First-principles data

Formula  Symmetry  Theory  Result
Sr2TiPd4Sb3  P-4m2  r2SCAN meta-GGA  magnetic moment on the titanium atom 0.95 μ_B
K2MnU2Te6  C2/m  r²SCAN+rVV10  total magnetic moment per atom 0.82 Bohr magnetons per atom
K7O2Br3  I4/mmm  r²SCAN+rVV10 shifted to the HSE06 gap  computed absorption onset relative to the band gap 0.15 eV; absorption threshold for vertical transitions at α = 10 μm⁻¹ 5.68 eV; direct-transition absorption coefficient α(589 nm) 0.00 per μm; photovoltaic efficiency limit of a 0.5 μm film from direct optical transitions 13.9 %
NbHPo2  R3m  r²SCAN + SOC  valence-band spin splitting 99 meV; spin-splitting coefficient αVB 1.4 eV Å; conduction-electron spin splitting 250 meV
AuAgPd2  P4/mmm  r2SCAN meta-GGA  average interband contribution to Im(ε) in the 800–2500 nm range 26
Zr2Ni5Rh  Pbam  r2SCAN meta-GGA  resistivity × MFP, worst axis 22.3 ×10⁻¹⁶ Ω m²; charge-current spin polarization Pj 2 %
Pd5Pt2Cu4  C2/m  r2SCAN meta-GGA  imaginary part of the dielectric constant due to interband transitions at 0.5 eV 117; imaginary part of the dielectric constant due to interband transitions at 0.75 eV 83; imaginary part of the dielectric constant due to interband transitions at 1 eV 59; imaginary part of the dielectric constant due to interband transitions at 1.25 eV 41; imaginary part of the dielectric constant due to interband transitions at 1.5 eV 30; imaginary part of the dielectric constant due to interband transitions at 2 eV 19
In2ZnSeS3  P1  HSE06 hybrid DFT  computed energy band gap 2.37 eV